DFT results

Calculations on the (11-20) surface of ilmenite-type MgGeO3 (space group R-3) (4.9 Å film) with DFT (LDA) yield an EA of 4.44 eV.